First-principles data

Crystal & Symmetry & System & Method & Remark & Result \\
\hline
amorphous In-Ga-Zn oxide (In:Ga:Zn = 2:1:2) & - & O atom (bonded to 4 In; 3.94 Å from the defect) at interstitial H (charge -1; as a hydroxyl; nearest metals In at 2.6 Å, In at 2.6 Å, Zn at 2.8 Å, In at 2.9 Å and Zn at 3.1 Å) & HSE06 on r2SCAN geometries & such values missed their lab check; a learned potential made the glass; it may ionize in a larger cell; metals trap two of the electrons, and in HSE06 such forms are almost never as stable as charge +1 & quadrupole coupling C_Q of ¹⁷O -2.59 MHz \\
gaseous Nb(CH3CH(CH3)O)Br4 & - & - & ωB97X-D3(BJ) & - & dipole moment 5.02 D \\
SiF2CH3 adsorbed on Co/Si-terminated CoSi2(110) & - & - & optB88-vdW//rev-vdW-DF2 & the same calculation in rev-vdW-DF2 missed its lab check & formation energy (against CH4(g), SiH4(g), HF(g) and H2(g)) -3.25 eV \\
the reaction AlH2(CH3)* → AlH(CH3)* + H* on Al/Ru-terminated RuAl(110) & - & - & optB88-vdW//rev-vdW-DF2 & this method puts whole depositions too far uphill; a bond is so stretched that an adsorbate may be little more than its pieces & reaction energy (each species adsorbed separately) 0.03 eV \\
ZrHfO$_{4}$ & Pc, no. 7 & (Al$_\text{Hf}$ + H$_\text{i}$) complex, polar orthorhombic phase, Hf and Zr in alternate (001) planes, charge +1, spin 1/2, about C1 symmetry, nucleus: Al with 6 O at 1.86 to 2.14 Å and 1 H at 2.13 Å, part of the defect, 2.14 Å from the atom with the most spin & r2SCAN on HSE06 geometries & a lower, rearranged state exists & quadrupole coupling eQVzz/h of ²⁷Al 4.10 MHz; net spin on the atom (in its Voronoi cell) -0.005 electrons \\
amorphous SnO2 & - & reaction Sn-O + HBr → Sn-Br + H-O of one molecule with one Sn-O bond, at one 2.05 Å bond picked as typical, with the attacked Sn bonded to 6 O, and the leaving O to 3 Sn at angles of 102° and 130° to the bond & PBE0-D3(BJ) on r2SCAN+rVV10 geometries & barely checked against measurements; a learned potential made the glass; other bonds change too; probably about 0.2 eV too low, to judge by coupled cluster on molecules; the search is unsure in glasses with a metal; includes a lasting rearrangement of the glass & transition-state energy (relative to the free gas and the empty glass) 4.44 eV \\
GaN & - & (S$_\text{N}$ + Zn$_\text{Ga}$) complex, charge 0, atom: Ga with 3 N at 1.92 Å and 1 S at 2.23 Å, 2.2 Å from the defect & PBEsol ΔSCF on r2SCAN geometries & such values missed their lab check, which had only other elements & core-level Ga 2p binding-energy shift (relative to the perfect crystal) 0.30 eV \\
non-crystalline GeS$_{2}$ & - & reaction Ge-S + H2S → Ge-SH + H-S of one molecule with one Ge-S bond, one typical bond, r = 2.21 Å, θ(Ge–S–Ge) = 98°, nearest neighbors of attacked Ge: 4 S, of leaving S: 2 Ge & r2SCAN on r2SCAN+rVV10 geometries & the same calculation in r2SCAN+rVV10 missed its lab check on reaction energies; a learned potential made the glass & reaction energy (from the free gas and the empty glass, negative if favourable) 0.97 eV \\
Mo interstitial in a-TiSi$_{2}$O$_{6}$ & - & q = +1, midgap Fermi level, mean over the most stable site in each supercell & r2SCAN+rVV10 on r2SCAN geometries & not checked against measurements; a learned potential made the glass & solution energy (against bulk Mo) 1.36 eV; solution energy (against a free Mo atom) -4.62 eV \\
amorphous Ga-Zn oxide (Ga:Zn = 5:1) & - & Ga atom (bonded to 4 O; to 5 O without the defect; 2.71 Å from the defect) at interstitial H (charge -1; as H on metal; nearest metals Ga at 1.6 Å, Ga at 2.6 Å, Ga at 2.7 Å, Ga at 2.8 Å and Zn at 2.9 Å) & HSE06 on r2SCAN geometries & such values missed their lab check; a learned potential made the glass; usually not the lowest form at this charge & quadrupole coupling C_Q of ⁷¹Ga 20.7 MHz \\
cubic ScAl$_{3}$ & Pm$\bar{3}$m, no. 221 & vacancy-mediated migration of Ca, on the Al sublattice, in a pair with one Al vacancy & r²SCAN & this method missed its lab check & activation energy of diffusion at a fixed vacancy concentration 1.00 eV \\
rupture of the Si–N linkage of Si(NH$_{2}$)(OH)$_{2}$-N(SiH$_{3}$)$_{2}$, a molecular model of silicon nitride, by HF together with H$_{3}$PO$_{4}$ in aqueous medium & - & with 3 extra water molecules treated explicitly, 1 mol L⁻¹ preassembled etchant, via an associative pathway & LC-ωPBE-D3(BJ)/SMD//B3LYP-D4 & this method missed its lab check & Gibbs energy of the product complex relative to the separated reactants (25 °C) -64.9 kJ/mol \\